First-principles data

## Rh4SnSb (Cmcm, #63)
r2SCAN results
electronic density of states at the Fermi level N(EF): 0.70 per eV per atom

## Cs2Cu2AuBr6 (C2/m)
r²SCAN+rVV10 results
number of electrons in occupied 5p states per Cs atom: 6.0
occupied Cs 5p band center relative to the Fermi level: -8.05 eV
number of electrons in occupied 3d states per Cu atom: 9.7
occupied Cu 3d band center relative to the Fermi level: -1.62 eV
number of electrons in occupied 5d states per Au atom: 9.6
occupied Au 5d band center relative to the Fermi level: -3.53 eV

## Li3CeNp2Se6 (C2/m, #12)
r2SCAN results
effective mass of electrons: 0.51 m0

## CaAgZn (Ima2, #46)
r2SCAN results
unscreened intraband plasma energy: 4.54 eV
smallest eigenvalue of the unscreened plasma frequency tensor: 3.80 eV
lowest plasmon frequency: 10.43 eV
plasmonic figure of merit −ε′/ε″ at 633 nm: 0.88
solar absorptance of an opaque sample: 28 %
visible light transmission (VLT) through a 10 nm film: 32 %

## Sr3Ta2VO9 (P-3m1, #164)
r²SCAN+U results
maximum spin moment within an atomic sphere: 1.97 Bohr magnetons

## BaGa2SnS6 (C2/c, #15)
r²SCAN+rVV10 results
hole effective mass mh* at 15° from the (100) normal: 0.88 m0
b-axis hole effective mass: 1.9 m0
hole band mass in a direction inclined at 15° to [001]: 2.6 m0

## YTh3O8 (C2/m, #12)
r2SCAN results
effective valence band density of states (300 K): 1.7e+20 cm^-3
VB1–VB2 splitting in the spin channel of the VBM: 0.12 eV
absolute VBM↑–VBM↓ separation: 0.17 eV

## Sn2Te2Se (R-3m, #166)
r²SCAN+rVV10 results
N_5s(EF) of Sn in states/(eV·Sn atom): 0.25
N_5p(EF) of Sn in states/(eV·Sn atom): 0.11
N_5s(EF) of Te in states/(eV·Te atom): 0.008
N_5p(EF) of Te in states/(eV·Te atom): 0.42
N_4p(EF) of Se in states/(eV·Se atom): 0.38

## HfZr2Co2 (P4/mbm, #127)
r2SCAN results
net magnetization: 0.0 μ_B/atom

## La5Y (Cmmm, #65)
r2SCAN results
formation enthalpy: 0.0 eV atom⁻¹

## CaCuZnGe2 (I-4m2, #119)
r2SCAN results
λ_dip (reflectance): 580 nm
reflectance R(λ_dip): 42 %

## AgAuSe2 (P21/c, #14)
r2SCAN results
imaginary dielectric function ε2 (interband only) at 3 eV: 7.0
imaginary dielectric function ε2 (interband only) at 5 eV: 8.7

## ScNbRu2 (Pmma, #51)
r2SCAN results
mean Bader effective charge QB of Sc: 1.52 e
mean Bader effective charge QB of Nb: 1.21 e
mean Bader effective charge QB of Ru: -1.37 e

## Sc6CuP2 (P-62m)
r2SCAN results
perceptual lightness L*: 71
CIELAB a*: 3
b* value: 9
chroma in the CIE L*a*b* colour space: 9

## Mo2Rh6Pt (C2/m)
r2SCAN results
N_4d(EF) of Mo in states/(eV·Mo atom): 0.89
N_4d(EF) of Rh in states/(eV·Rh atom): 0.82
N_5d(EF) of Pt in states/(eV·Pt atom): 0.67

## Y6ZnTe5 (C2/m, #12)
r²SCAN+rVV10 results
real permittivity ε′ at 633 nm: 2.2
ε″(633 nm): 7.4

## V2O5 (Fdd2)
r2SCAN results
remark: elastically unstable
stiffness coefficient c44: -0.9 GPa
stiffness coefficient c55: 9.1 GPa
stiffness coefficient c66: 0.0 GPa

## Ti2MoGe (P4/mmm, #123)
r2SCAN results
absorptive part ε2 of the interband dielectric function averaged from 800 to 2500 nm: 34

## Ca2AuGe (P4/mmm)
r2SCAN results
real permittivity ε′ at 633 nm: -11
ε″(633 nm): 9.2

## MgHBr (Pbca, #61)
HSE06 results
theoretical band gap: 5.2 eV

## Mg2Co5GaB2 (P4/mbm, #127)
r2SCAN results
mean Bader effective charge QB of Mg: 1.61 e
mean Bader effective charge QB of Co: -0.46 e
mean Bader effective charge QB of Ga: 0.05 e
mean Bader effective charge QB of B: -0.49 e

## Pt2HfGa (P63/mmc, #194)
r2SCAN results
number of electrons in occupied 5d states per Pt atom: 8.9
occupied Pt 5d band center relative to the Fermi level: -3.93 eV
number of electrons in occupied 5d states per Hf atom: 2.8
occupied Hf 5d band center relative to the Fermi level: -3.03 eV
number of electrons in occupied 4s states per Ga atom: 1.2
occupied Ga 4s band center relative to the Fermi level: -7.33 eV

## PtCu2Au8 (C2/m, #12)
r2SCAN results
number of electrons in occupied 5d states per Pt atom: 9.3
occupied Pt 5d band center relative to the Fermi level: -2.48 eV
number of electrons in occupied 3d states per Cu atom: 9.8
occupied Cu 3d band center relative to the Fermi level: -2.38 eV
number of electrons in occupied 5d states per Au atom: 9.7
occupied Au 5d band center relative to the Fermi level: -4.47 eV

## KLi2Au2As2 (R-3m, #166)
r2SCAN results
absorptive part ε2 of the interband dielectric function averaged from 800 to 2500 nm: 7.0